{"formula": "Sr2InBiP", "sg": "P21/m", "xc": "r2SCAN+rVV10", "volume [Å³/atom]": 33.4}